Computed values

An iridium-for-bismuth substitution in Bi2O9Si3 [P6_3/m, no. 176] (site fraction 1/4) was studied in HSE06 (remark: doubtful: it includes the strain energy of another functional's geometry), where its substitutional energy equals 4.2 eV.

Within r2SCAN+D3(BJ), Cl substituting for S (site 1 of 5) in Sn3PtS5Se3 [Pm] (1 in 10) is found to have a substitutional energy of -0.2 eV.

An arsenic-for-oxygen substitution in AlNOZn [Pmc2_1, no. 26] (site fraction 1/8) was studied in PBEsol, where its substitutional energy equals 7.1 eV.

A zirconium-for-palladium substitution in CdI2-type palladium ditelluride (site fraction 1/9) was studied in PBEsol, where its substitutional energy equals -0.3 eV.

Within r2SCAN+SOC, a silicon-for-indium substitution in wurtzite indium monoarsenide [P6_3mc, no. 186] (site fraction 1/18) (remark: doubtful: it includes the strain energy of another functional's geometry) is found to have a substitutional energy of 1.4 eV.

Within HSE06, Si substituting for C in YRhBC [P4/nmm] (1 in 8) (remark: doubtful) is found to have a substitutional energy of -0.6 eV.

A silicon-for-germanium substitution in Ge3Ir2Ti3 [P-62m, no. 189] (site fraction 1/9) was studied in LDA (remark: doubtful: it includes the strain energy of another functional's geometry), where its substitutional energy equals -0.2 eV.

An antimony-for-magnesium substitution (site 1 of 2) in ordered Mg0.75Cd0.25O [Pmn2_1, no. 31] (site fraction 1/12) was studied in HSE06, where its substitutional energy equals 6.0 eV.

A palladium-for-magnesium substitution in antifluorite magnesium methanide (site fraction 1/32) was studied in r2SCAN, where its substitutional energy equals 1.9 eV.

A nitrogen-for-oxygen substitution (6-fold site) in BiO5RbSr2 [Immm, no. 71] (site fraction 1/20) was studied in HSE06 (remark: doubtful: it includes the strain energy of another functional's geometry), where its substitutional energy equals 5.1 eV.

Within HSE06, an arsenic-for-silicon substitution (site 6 of 6) in P2PdSi3 [P1, no. 1] (site fraction 1/18) (remark: doubtful: it includes the strain energy of another functional's geometry) is found to have a substitutional energy of 1.2 eV.

Within optPBE-vdW, a platinum-for-palladium substitution in Au7Pd [Fm-3m, no. 225] (site fraction 1/4) is found to have a substitutional energy of 0.4 eV.